| Crystal | Case | Method | Remark | Adsorbate-induced VL shift vs. the surface before adsorption [eV] |
|---|---|---|---|---|
| clean (101) face of TiO$_2$ in the anatase structure | intact adsorbed HBr, coverage 0.86 × 10¹⁴ cm⁻² | r²SCAN on r²SCAN+rVV10 geometries | at best metastable, as a reacted form is lower | -0.36 |
| α-cristobalite SiO$_2$(101) surface with 4.9 single silanol groups per nm² | intact adsorbed SiH3(NMe2), coverage 0.61 × 10¹⁴ cm⁻² | r²SCAN on r²SCAN+rVV10 geometries | - | -0.42 |